DFT results

compound & symmetry & case & method & remark & result \\
\hline
AsNiPd & #189 & - & DFT (PBE) & - & density of states within about 0.2 eV of the Fermi level 0.649 states/eV per atom \\
CoFe3NiPt & #156 & under biaxial strain of -1.5% in the (0001) plane & DFT-LDA & doubtful & density of states within about 0.2 eV of the Fermi level 1.174 states/eV per atom; spin polarisation near the Fermi level 26.36 %; mean in-plane stress, positive in tension -6.874 GPa \\